DFT results

1. Ru(10-11): cyclo[C(CHCH2)CHCHCHCH]* → cyclo[C(CHCH)CHCHCHCH]* + H*: harmonic transition-state theory on r2SCAN+rVV10//rev-vdW-DF2 (remark: the same calculation in rev-vdW-DF2 missed its lab check on barriers) log10 of the forward rate coefficient in s⁻¹ at 200 °C 9.7, log10 of the forward rate coefficient in s⁻¹ at 300 °C 10.3, log10 of the forward rate coefficient in s⁻¹ at 400 °C 10.8, log10 of the reverse rate coefficient in s⁻¹ per surface site at 300 °C, for unit coverages of the reacting species 6.1